crystal	symmetry	case	method	remark	result
Ni₇Pd₂ intermetallic	P3̄1m	-	MACE-MPA-0 (machine-learned potential)	-	wavenumber of the lowest-lying optical phonon at the Brillouin zone centre (negative if imaginary) 100.5 cm⁻¹
Fe₆NO	R3̄	-	SevenNet-l3i5 (machine-learned potential)	-	wavenumber of the lowest-lying optical phonon at the Brillouin zone centre (negative if imaginary) 57.61 cm⁻¹
C₉H₈INO₂S	P1̄	under 3 GPa pressure	r2SCAN+D3(BJ)	-	wavenumber of the lowest-lying optical phonon at the Brillouin zone centre (negative if imaginary) 50.99 cm⁻¹
lithium indium gallium selenide Li₂InGaSe₄	I4̄2m	-	HSE06	doubtful: it relaxed to a cell whose proportions differ from the given one's by over 8%	wavenumber of the lowest-lying optical phonon at the Brillouin zone centre (negative if imaginary) 55.89 cm⁻¹
MgHg₄S₄Te	I4̄m2	-	MACE-MPA-0 (machine-learned potential)	-	wavenumber of the lowest-lying optical phonon at the Brillouin zone centre (negative if imaginary) 14.81 cm⁻¹
Hf₄FeIr₃ intermetallic	I4/mmm	-	r2SCAN	doubtful	wavenumber of the lowest-lying optical phonon at the Brillouin zone centre (negative if imaginary) 52.85 cm⁻¹
calcium magnesium tungsten oxide Ca₃MgW₄O₁₆	C2	-	MACE-MPA-0 (machine-learned potential)	-	wavenumber of the lowest-lying optical phonon at the Brillouin zone centre (negative if imaginary) 73.27 cm⁻¹
La₂RhCuB₂N₂	P4̄m2	-	PBEsol	-	wavenumber of the lowest-lying optical phonon at the Brillouin zone centre (negative if imaginary) 111.8 cm⁻¹
cesium sodium sulfide Cs₃NaS₂	P4̄m2	-	PBEsol	-	wavenumber of the lowest-lying optical phonon at the Brillouin zone centre (negative if imaginary) -42.83 cm⁻¹; mean clamped-ion dielectric constant 3.739; polarization-averaged long-wavelength refractive index 1.934
BaCuSn₃ intermetallic	I4mm	-	SevenNet-l3i5 (machine-learned potential)	-	wavenumber of the lowest-lying optical phonon at the Brillouin zone centre (negative if imaginary) 28.25 cm⁻¹
CoCu8	I4/mmm	-	EAM (force field)	-	wavenumber of the lowest-lying optical phonon at the Brillouin zone centre (negative if imaginary) 138.1 cm⁻¹
TiSSe	I2₁2₁2₁	uniaxial strain ε = +1% along [010]	PBEsol	-	wavenumber of the lowest-lying optical phonon at the Brillouin zone centre (negative if imaginary) 52.12 cm⁻¹; mean clamped-ion dielectric constant 8.653; polarization-averaged long-wavelength refractive index 2.942
Cd3HgZn4Te8	R3m	-	PET-OMat-S (machine-learned potential)	-	wavenumber of the lowest-lying optical phonon at the Brillouin zone centre (negative if imaginary) 15.40 cm⁻¹
C₇H₇NO₃S	P1̄	under 6 GPa pressure	rVV10	-	wavenumber of the lowest-lying optical phonon at the Brillouin zone centre (negative if imaginary) 73.92 cm⁻¹
Fe₄MnRuPt₄Ni₂	P4mm	-	PET-OMat-S (machine-learned potential)	-	wavenumber of the lowest-lying optical phonon at the Brillouin zone centre (negative if imaginary) 38.96 cm⁻¹
magnesium cadmium mercury selenide Mg₂CdHgSe₄	I4̄2m	-	PBEsol	-	wavenumber of the lowest-lying optical phonon at the Brillouin zone centre (negative if imaginary) 35.98 cm⁻¹
MgTiFe₄ intermetallic	F4̄3m	-	SevenNet-0 (machine-learned potential)	-	wavenumber of the lowest-lying optical phonon at the Brillouin zone centre (negative if imaginary) 131.3 cm⁻¹
Ba₅Zn₆ intermetallic	P6̄m2	-	PET-OMat-S (machine-learned potential)	-	wavenumber of the lowest-lying optical phonon at the Brillouin zone centre (negative if imaginary) -33.20 cm⁻¹
W₂Ir₃Zn intermetallic	P4/mmm	-	MACE-MPA-0 (machine-learned potential)	-	wavenumber of the lowest-lying optical phonon at the Brillouin zone centre (negative if imaginary) 67.38 cm⁻¹
Al2TaN3O	Immm	-	HSE06	-	wavenumber of the lowest-lying optical phonon at the Brillouin zone centre (negative if imaginary) -514.0 cm⁻¹
CoPTe	P2₁3	-	PET-OMAD-S (machine-learned potential)	-	wavenumber of the lowest-lying optical phonon at the Brillouin zone centre (negative if imaginary) 115.8 cm⁻¹
LaAlSe3	Pm-3m	-	SevenNet-l3i5 (machine-learned potential)	-	wavenumber of the lowest-lying optical phonon at the Brillouin zone centre (negative if imaginary) -86.01 cm⁻¹
TaRu2	P6422	-	PBEsol	-	wavenumber of the lowest-lying optical phonon at the Brillouin zone centre (negative if imaginary) -77.19 cm⁻¹
indium gallium oxide In₃GaO	Pm3̄m	-	r2SCAN	-	wavenumber of the lowest-lying optical phonon at the Brillouin zone centre (negative if imaginary) -130.3 cm⁻¹
niobium vanadium germanide NbV₂Ge	Ama2	-	PBEsol	-	wavenumber of the lowest-lying optical phonon at the Brillouin zone centre (negative if imaginary) 109.4 cm⁻¹
C3H20N4O10	Fmm2	at 1 GPa	r2SCAN+D3(BJ)	-	wavenumber of the lowest-lying optical phonon at the Brillouin zone centre (negative if imaginary) 69.85 cm⁻¹
La₃Rh₄Ga₄ intermetallic	Immm	-	PET-OMAD-S (machine-learned potential)	doubtful: it relaxed to a cell whose proportions differ from the given one's by over 8%	wavenumber of the lowest-lying optical phonon at the Brillouin zone centre (negative if imaginary) -38.63 cm⁻¹
C₈H₁₈N₂O₄	C2/m	under 1 GPa pressure	r2SCAN+D3(BJ)	-	wavenumber of the lowest-lying optical phonon at the Brillouin zone centre (negative if imaginary) -82.33 cm⁻¹
UHg₂ intermetallic	P6/mmm	-	HISS	doubtful	wavenumber of the lowest-lying optical phonon at the Brillouin zone centre (negative if imaginary) -25.18 cm⁻¹
hcp Mg	-	-	LDA	-	wavenumber of the lowest-lying optical phonon at the Brillouin zone centre (negative if imaginary) 128.6 cm⁻¹
Ta₂Mn₄GeSi	P4/mmm	-	PET-OMat-S (machine-learned potential)	-	wavenumber of the lowest-lying optical phonon at the Brillouin zone centre (negative if imaginary) 115.7 cm⁻¹
TiFe₄Ir intermetallic	F4̄3m	-	MACE-MPA-0 (machine-learned potential)	-	wavenumber of the lowest-lying optical phonon at the Brillouin zone centre (negative if imaginary) 91.86 cm⁻¹